Calculated properties

RuAg2BaBr8 (P-1, no. 2) was studied in r2SCAN+rVV10, where its minimum Ru–Br interatomic distance equals 2.44 Å, its minimum Ag–Br interatomic distance equals 2.78 Å and its minimum Ba–Br interatomic distance equals 3.22 Å.
FeHC5O4 (C2/m) was studied in r2SCAN, where its minimum H–C interatomic distance equals 1.08 Å, its minimum C–O interatomic distance equals 1.26 Å, its dNN(C–C) equals 1.39 Å and its minimum Fe–O interatomic distance equals 2.00 Å.
Ca3Rh4P4 (I-43m) was studied in r2SCAN, where its minimum Rh–P interatomic distance equals 2.22 Å and its minimum Ca–P interatomic distance equals 3.00 Å.
Within r2SCAN+rVV10, TiSc2Rb3Se6 (C2/m, no. 12) is found to have a minimum Ti–Se interatomic distance of 2.66 Å, a minimum Sc–Se interatomic distance of 2.72 Å and a minimum Rb–Se interatomic distance of 3.34 Å.
Within r2SCAN+rVV10, EuAgK2Cl6 (R-3m, no. 166) is found to have a minimum Ag–Cl interatomic distance of 2.63 Å, a minimum Eu–Cl interatomic distance of 2.68 Å and a minimum K–Cl interatomic distance of 3.39 Å.
IrY3Na3O8 (R-3m, no. 166) was studied in r2SCAN, where its minimum Ir–O interatomic distance equals 2.07 Å, its minimum Y–O interatomic distance equals 2.24 Å and its minimum Na–O interatomic distance equals 2.46 Å.
Within r2SCAN, ZnCeLiAs2 (P3m1, no. 156) is found to have a minimum Zn–As interatomic distance of 2.50 Å, a minimum Li–As interatomic distance of 2.57 Å and a minimum Ce–As interatomic distance of 3.00 Å.
Within r2SCAN+rVV10, Sn2BaTl2S4 (C2/m, no. 12) is found to have a minimum Sn–S interatomic distance of 2.53 Å, a minimum Tl–S interatomic distance of 3.00 Å and a minimum Ba–S interatomic distance of 3.10 Å.
Within r2SCAN+rVV10, BiY3P2 (P-3m1, no. 164) is found to have a minimum Y–P interatomic distance of 2.82 Å and a minimum Y–Bi interatomic distance of 3.12 Å.
SOF9As (Pnma, no. 62) was studied in r2SCAN+rVV10, where its minimum S–O interatomic distance equals 1.38 Å, its minimum S–F interatomic distance equals 1.48 Å and its minimum As–F interatomic distance equals 1.73 Å.
Within r2SCAN+rVV10, LaSrO2I (Cmcm, no. 63) is found to have a minimum La–O interatomic distance of 2.31 Å, a minimum Sr–O interatomic distance of 2.43 Å and a minimum Sr–I interatomic distance of 3.72 Å.
Within r2SCAN, Pt3RuV (C2/m, no. 12) is found to have a minimum V–Ru interatomic distance of 2.58 Å, a minimum V–Pt interatomic distance of 2.60 Å, a dNN(Pt–Pt) of 2.66 Å and a minimum Ru–Pt interatomic distance of 2.67 Å.
Within r2SCAN, Ru4V5Nb (P4/mmm, no. 123) is found to have a minimum V–Ru interatomic distance of 2.59 Å and a minimum Nb–V interatomic distance of 2.68 Å.
SrRb6Br8 (R-3, no. 148) was studied in r2SCAN+rVV10, where its minimum Sr–Br interatomic distance equals 3.03 Å and its minimum Rb–Br interatomic distance equals 3.41 Å.
Within r2SCAN, WPuB3 (P21/m, no. 11) is found to have a dNN(B–B) of 1.80 Å, a minimum W–B interatomic distance of 2.30 Å and a minimum Pu–B interatomic distance of 2.66 Å.
ZnAg4 (Immm, no. 71) was studied in r2SCAN, where its dNN(Ag–Ag) equals 2.79 Å and its minimum Ag–Zn interatomic distance equals 2.82 Å.
GaPdGe (F-43m, no. 216) was studied in r2SCAN, where its minimum Pd–Ga interatomic distance equals 2.58 Å and its minimum Pd–Ge interatomic distance equals 2.58 Å.
Within r2SCAN+rVV10, Bi4Au3AgBa2 (P-4m2, no. 115) is found to have a minimum Au–Bi interatomic distance of 2.77 Å, a minimum Ag–Bi interatomic distance of 2.90 Å and a minimum Ba–Ag interatomic distance of 3.74 Å.
CeTl2Se2Cl2 (I4/mmm, no. 139) was studied in r2SCAN+rVV10, where its minimum Ce–Cl interatomic distance equals 2.66 Å, its minimum Ce–Se interatomic distance equals 2.78 Å and its minimum Tl–Cl interatomic distance equals 3.15 Å.
Rh5ZrSc2B2 (P4/mbm, no. 127) was studied in r2SCAN, where its minimum Rh–B interatomic distance equals 2.21 Å, its minimum Zr–Rh interatomic distance equals 2.72 Å and its minimum Sc–B interatomic distance equals 2.73 Å.
Within r2SCAN+rVV10, CaSb4Te7 (P-3m1, no. 164) is found to have a minimum Sb–Te interatomic distance of 2.99 Å and a minimum Ca–Te interatomic distance of 3.14 Å.
Within r2SCAN+rVV10, RaHBr (P4/nmm, no. 129) is found to have a minimum Ra–H interatomic distance of 2.76 Å and a minimum Ra–Br interatomic distance of 3.45 Å.
UY2O6 (Immm, no. 71) was studied in r2SCAN, where its minimum U–O interatomic distance equals 2.15 Å and its minimum Y–O interatomic distance equals 2.33 Å.
MgYB14 (Imma, no. 74) was studied in r2SCAN, where its dNN(B–B) equals 1.74 Å, its minimum Mg–B interatomic distance equals 2.17 Å and its minimum Y–B interatomic distance equals 2.51 Å.
AgPt2PdCa4 (R-3m, no. 166) was studied in r2SCAN, where its minimum Ca–Pd interatomic distance equals 2.98 Å, its minimum Ca–Pt interatomic distance equals 3.01 Å and its minimum Ca–Ag interatomic distance equals 3.07 Å.
Within r2SCAN+rVV10, AlAuBr3Cl (P1, no. 1) is found to have a minimum Al–Cl interatomic distance of 2.11 Å, a minimum Al–Br interatomic distance of 2.28 Å and a minimum Au–Br interatomic distance of 2.44 Å.
AlRuMn2 (F-43m, no. 216) was studied in r2SCAN, where its minimum Mn–Al interatomic distance equals 2.62 Å, its dNN(Mn–Mn) equals 2.62 Å and its minimum Mn–Ru interatomic distance equals 2.62 Å.
GeRuS (Pmn21, no. 31) was studied in r2SCAN, where its minimum Ru–S interatomic distance equals 2.30 Å and its minimum Ge–Ru interatomic distance equals 2.41 Å.
CoMnFeP3O12 (Pm, no. 6) was studied in r2SCAN+U, where its minimum P–O interatomic distance equals 1.51 Å, its minimum Co–O interatomic distance equals 1.84 Å, its minimum Mn–O interatomic distance equals 1.86 Å and its minimum Fe–O interatomic distance equals 1.90 Å.
Within r2SCAN, AuTi3O (Cmcm, no. 63) is found to have a minimum Ti–O interatomic distance of 2.08 Å and a minimum Ti–Au interatomic distance of 2.71 Å.
Within r2SCAN, CuAg3S2 (P1, no. 1) is found to have a minimum Cu–S interatomic distance of 2.13 Å and a minimum Ag–S interatomic distance of 2.40 Å.
C26H34Ag2N10O6 (P-1, no. 2) was studied in r2SCAN+rVV10, where its minimum Ag–O interatomic distance equals 2.27 Å.